crystal, space group, case, method, remark, result
Si, Fd3̄m, "substitutional Rh on the Si site at the 30° Shockley partial dislocation, Burgers vector 1/6⟨112⟩, line along ⟨110⟩, glide plane (111), core structure: glide set, with its core atoms paired along the line, one defect per 15.4 Å of line", dielectric-dependent r²SCAN hybrid on r²SCAN geometries, the same calculation in r2SCAN missed its lab check, "defect–dislocation interaction energy at EF = Eg/2 above the VBM, attraction counted as positive, charge -1 at the core and +1 in bulk 0.77 eV"
Ge, Fd3̄m, "substitutional Zn on the Ge site at the 30° Shockley partial dislocation, Burgers vector 1/6⟨112⟩, line along ⟨110⟩, glide plane (111), core structure: glide set, with its core atoms paired along the line, one defect per 16.1 Å of line", HSE06 on r²SCAN geometries, the same calculation in r2SCAN missed its lab check in Si; an electronic state is unsure, "dislocation binding energy of the defect with charge -2, positive if attractive 0.41 eV"
GaN, P6₃mc, "H_N at an (a+c)-type threading mixed dislocation, 1/3⟨11-23⟩(11̄00) slip system, dislocation line along [0001], lowest-energy core configuration found, 1 defect per 10.4 Å of dislocation length", r2SCAN, this method missed its lab check in Si; may not be converged with the cell's size, "dislocation binding energy of the defect with charge +2, positive if attractive 3.03 eV; dislocation binding energy of the defect with charge +1, positive if attractive 3.47 eV; dislocation binding energy of the defect with charge 0, positive if attractive 3.77 eV"
AsGa, F4̄3m, "vacant Ga site at the Ga-core 90° Shockley partial dislocation, Burgers vector 1/6⟨112⟩, line along ⟨110⟩, glide plane (111), core structure: glide set, with the double-period reconstruction, one defect per 16.0 Å of line", r2SCAN, "this method missed its lab check in Si; includes the potential of a charged line, which depends on the cell", "defect–dislocation interaction energy at EF = Eg/2 above the VBM, attraction counted as positive, charge +1 at the core and -2 in bulk 1.83 eV; dislocation binding energy of the defect with charge +1, positive if attractive 2.59 eV; dislocation binding energy of the defect with charge -1, positive if attractive 1.59 eV"
SiC, P63mc, "B on C's site at the Si core of the basal 90° Shockley partial, 4H polytype, Burgers vector 1/3⟨1-100⟩, line along ⟨11-20⟩, glide plane (0001), core structure: glide set, with the double-period reconstruction, one defect per 12.3 Å of line", HSE06 on r²SCAN geometries, the same calculation in r2SCAN missed its lab check in Si, "dislocation binding energy of the defect with charge -1, positive if attractive 0.97 eV; dislocation binding energy of the defect with charge +1, positive if attractive 3.30 eV"
Mo, Im3̄m, "magnesium replacing molybdenum at the pure edge (1/2)⟨111⟩ dislocation, b = 1/2⟨111⟩, ξ ∥ ⟨112⟩, (110) glide plane, defect repeated periodically every 7.7 Å along the line", PBEsol, the same calculation in r2SCAN missed its lab check in other metals, binding energy to the dislocation (positive = attractive) 0.67 eV
Co, P6₃/mmc, "F in an interstitial site at an edge ⟨a⟩ dislocation on the basal plane, slip vector 1/3⟨11-20⟩, slip plane (0001), line sense along ⟨1-100⟩, linear defect density 1 per 8.7 Å", r²SCAN on RPBE geometries, this method missed its lab check in other metals; this method wrongly puts fcc cobalt below hcp, binding energy to the dislocation (positive = attractive) 0.63 eV
Ir, Fm3̄m, "ruthenium replacing iridium at the pure edge (1/2)⟨110⟩ dislocation, b = 1/2⟨110⟩, ξ ∥ ⟨112⟩, (111) glide plane, defect repeated periodically every 9.4 Å along the line", PBEsol, the same calculation in r2SCAN missed its lab check in other metals, binding energy to the dislocation (positive = attractive) 0.08 eV